Simulation summary

| formula | case | theory | remark | result |
|---|---|---|---|---|
| Bi5 cluster on H-terminated Si(111) (one H per top Si atom) | most favorable adsorption geometry found, cluster unreacted with the surface | rev-vdW-DF2 | the same calculation in r2SCAN+rVV10 missed its lab check | binding energy per atom relative to free atoms (positive = bound) 2.23 eV; energy to split into supported clusters of 3 and 2 atoms 2.25 eV |
| a 2-atom Mn cluster on bare monoclinic HfO2(-111) | lowest form found, unreacted with the surface | rev-vdW-DF2 | the same calculation in r2SCAN+rVV10 missed its lab check | binding energy per atom relative to free atoms (positive = bound) 1.66 eV |
| 2-atom Sn cluster supported on α-cristobalite SiO2(101) with a single-silanol density of 4.9 nm⁻² | most favorable adsorption geometry found, cluster unreacted with the surface | PBEsol | the same calculation in r2SCAN+rVV10 missed its lab check; the program warned about an electronic state | binding energy per atom relative to free atoms (positive = bound) 1.62 eV |
| cluster of 2 Pt atoms on the clean Ti termination of TiN(111) | most favorable adsorption geometry found, cluster unreacted with the surface | PBEsol | the same calculation in r2SCAN+rVV10 missed its lab check; includes a change of the slab's own moment; the program warned about an electronic state; the slab's magnetism may be an artefact | binding energy per atom relative to free atoms (positive = bound) 7.43 eV |
| a 4-atom Pt cluster on monolayer MoS2 | lowest form found, unreacted with the surface | rev-vdW-DF2 | the same calculation in r2SCAN+rVV10 missed its lab check; the program warned about an electronic state | binding energy per atom relative to free atoms (positive = bound) 3.94 eV |